Calculated properties

Compound, Case, Method, Remark, Reacting Hf-O distance at the transition state [Å], Reacting Cl-Hf distance at the transition state (shorter of two) [Å], Reacting Cl-Hf distance at the transition state (longer of two) [Å]
amorphous HfO2 with 6.7 OH per nm², "reaction HfCl4 → HfCl3* + Cl* at a full inhibitor layer of 1,2,4-triazole (bound by triazole + OH* → C2H2N3* + H2O; 4.2 per nm²), 1.19 nm² cell", r²SCAN+rVV10, one patch of a glass that a learned potential made, 2.21, 2.47, 3.45